Task: estimate the r²SCAN result for N3Sr2Y2 [No. 166].
Answer: bulk modulus 63 GPa